Crystal	Space group	Method	Result
Sr₃NiOs₂O₉	P-3m1	r²SCAN+U	m*_DOS (electrons) 14 mₑ; effective conduction band density of states (300 K) 1.2e+21 cm^-3; energy separation to the next conduction band of the same spin 0.00 eV; hole effective mass 2.7 mₑ; m_h* (DOS) 11 mₑ; effective density of states for holes at T = 300 K 9.5e+20 cm^-3
hureaulite-type Co₅(HPO₄)₂(PO₄)₂·4H₂O	-	r²SCAN+U	m*_DOS (electrons) 17 mₑ; effective conduction band density of states (300 K) 1.7e+21 cm^-3; energy separation to the next conduction band of the same spin 0.00 eV; separation between E_c↑ and E_c↓ 0.03 eV; hole effective mass 33 mₑ; m_h* (DOS) 15 mₑ
CaLa₃Co₂O₈	Cm	r²SCAN+U	m*_DOS (electrons) 5.5 mₑ; effective conduction band density of states (300 K) 3.3e+20 cm^-3; energy separation to the next conduction band of the same spin 1.36 eV; hole effective mass 0.69 mₑ; m_h* (DOS) 2.3 mₑ; effective density of states for holes at T = 300 K 8.7e+19 cm^-3
K₄RuH₆	R-3c	DFT (r2SCAN)	m*_DOS (electrons) 0.56 mₑ; effective conduction band density of states (300 K) 1e+19 cm^-3; energy separation between the two lowest conduction bands 0.73 eV; hole effective mass 5.7 mₑ; m_h* (DOS) 9.9 mₑ; effective density of states for holes at T = 300 K 7.8e+20 cm^-3
Tl₃NdY₂Se₆	C2/m	r²SCAN+rVV10	m*_DOS (electrons) 3.0 mₑ; effective conduction band density of states (300 K) 1.3e+20 cm^-3; energy separation between the two lowest conduction bands 0.05 eV; hole effective mass 0.29 mₑ; m_h* (DOS) 0.30 mₑ; effective density of states for holes at T = 300 K 4.2e+18 cm^-3
NdTaO4	P2/c	DFT (r2SCAN)	m*_DOS (electrons) 2.5 mₑ; effective conduction band density of states (300 K) 9.6e+19 cm^-3; energy separation between the two lowest conduction bands 0.18 eV; hole effective mass 2.1 mₑ; m_h* (DOS) 2.2 mₑ; effective density of states for holes at T = 300 K 8.1e+19 cm^-3
CaCrF₆	Fm-3m	r²SCAN+U	m*_DOS (electrons) 4.1 mₑ; effective conduction band density of states (300 K) 2.1e+20 cm^-3; energy separation to the next conduction band of the same spin 2.82 eV; separation between E_c↑ and E_c↓ 1.51 eV; hole effective mass 11 mₑ; m_h* (DOS) 11 mₑ
C14H12N2NiO2	P21/c	r²SCAN+rVV10	m*_DOS (electrons) 3.2 mₑ; effective conduction band density of states (300 K) 1.4e+20 cm^-3; energy separation between the two lowest conduction bands 0.06 eV; hole effective mass 41 mₑ; m_h* (DOS) 14 mₑ; effective density of states for holes at T = 300 K 1.3e+21 cm^-3
MgTe	R-3m	r²SCAN+rVV10	m*_DOS (electrons) 0.92 mₑ; effective conduction band density of states (300 K) 2.2e+19 cm^-3; energy separation between the two lowest conduction bands 1.01 eV; hole effective mass 0.62 mₑ; m_h* (DOS) 1.1 mₑ; effective density of states for holes at T = 300 K 2.7e+19 cm^-3
Cs2CeScSe4	P-3m1	r²SCAN+rVV10	m*_DOS (electrons) 1.2 mₑ; effective conduction band density of states (300 K) 3.2e+19 cm^-3; energy separation to the next conduction band of the same spin 0.19 eV; separation between E_c↑ and E_c↓ 0.04 eV; hole effective mass 28 mₑ; m_h* (DOS) 11 mₑ
Rb2CuCl4·2H2O	P42/mnm	DFT (r2SCAN)	m*_DOS (electrons) 17 mₑ; effective conduction band density of states (300 K) 1.8e+21 cm^-3; energy separation to the next conduction band of the same spin 0.00 eV; separation between E_c↑ and E_c↓ 3.55 eV; hole effective mass 2.4 mₑ; m_h* (DOS) 1.3 mₑ
Ba₂InSe₄	P-1	r²SCAN+rVV10	m*_DOS (electrons) 2.0 mₑ; effective conduction band density of states (300 K) 7e+19 cm^-3; energy separation between the two lowest conduction bands 0.00 eV; hole effective mass 2.1 mₑ; m_h* (DOS) 3.7 mₑ; effective density of states for holes at T = 300 K 1.8e+20 cm^-3